Calculated properties

## Ga₄Al₃P₇ (space group R3m)
PBEsol results
hole eff. mass (directional harmonic avg.): 0.296 m₀
modulus of rigidity (Hill average): 49.67 GPa
E_VRH: 124.9 GPa
c11: 161.1 GPa
c12: 52.95 GPa

## TeSe₃O₁₂ (space group P2), [001], [010] shear strain component = +1.5%
r²SCAN results
lowest zone-center optical phonon frequency (negative if imaginary): 77.33 1/cm
mean clamped-ion dielectric constant: 4.461
static refractive index n(0) averaged over directions: 2.112

## In₅GaP₄As₂ (space group P3m1)
r²SCAN results
ΔHf: -0.4 eV/atom

## CdHg₄Se₄Te (space group I-4m2)
PBEsol results
ΔHf: -0.3 eV/atom

## ZnSiN2 (space group I-42d), +2% biaxial strain in the (110) plane
PBEsol results
volume: 10 Å³ per atom

## Mg₂Al₃GaO₈ (space group Cm)
PBEsol results
speed of sound (shear waves, polycrystal): 5.070 km s⁻¹
θD^el: 813.2 K

## SrMg2Lu (space group P4/mmm)
PBEsol results
density ρ: 4.372 g/cc
average nearest-neighbour interatomic distance: 3.300 Å
length of lattice vector a: 3.857 Å
unit-cell edge length c: 7.944 Å
Lu-site bond length averaged over the 8 nearest neighbours: 3.218 Å

## rocksalt GaN (space group Fm-3m), uniaxially strained by -2% along [001]
r²SCAN results
density ρ: 7.423 g/cc
average nearest-neighbour interatomic distance: 2.070 Å
shortest N–neighbor distance in the first coordination shell: 2.070 Å
distance from N to its farthest first-shell neighbor: 2.127 Å
average lateral strain: 0.692 %
measured: unstrained GaN (wurtzite, P63mc): density 6.095 g/cm³ (300 K)

## Ag₉Cu (space group P4/mmm)
r2SCAN+SOC results
ΔHf: 0.0 eV/atom

## Cu₂SiS₂Te (space group Imm2)
r²SCAN results
density ρ: 4.772 g/cc
average nearest-neighbour interatomic distance: 2.257 Å
mean separation ⟨d⟩ between silicon and its 2 closest neighbors: 2.128 Å

## HgIn₄As₄S (space group R3m)
r2SCAN+D3(BJ) results
ΔHf: -0.4 eV/atom

## Ti₅S₂Se₆Te₂ (space group P3m1), biaxial ε∥ = +1%, (0001) plane
r2SCAN+rVV10 results
(0001) out-of-plane strain: -0.647 %

## GeSi4 (space group I-4m2)
HSE06 results
length of lattice vector a: 3.880 Å
unit-cell edge length c: 27.37 Å
density ρ: 2.981 g/cc
average nearest-neighbour interatomic distance: 2.367 Å
shortest Si–neighbor distance in the first coordination shell: 2.360 Å
distance from Si to its farthest first-shell neighbor: 2.394 Å

## wolframite-type NiMoO₄, biaxial ε∥ = -3%, (001) plane
HSE06 results
remark: not the ground state
length of lattice vector a: 4.465 Å
b-axis length: 5.518 Å
unit-cell edge length c: 4.963 Å
density ρ: 5.937 g/cc
average nearest-neighbour interatomic distance: 1.842 Å
shortest Mo–neighbor distance in the first coordination shell: 1.763 Å

## Sc₂GaN₃ (space group I4/mmm), at a pressure of 9 GPa
PBEsol results
volume: 10 Å³ per atom

## CaCuTeF (space group P4/nmm), biaxial ε∥ = -0.75%, (001) plane
PBEsol+SOC results
lowest zone-center optical phonon frequency (negative if imaginary): 46.39 1/cm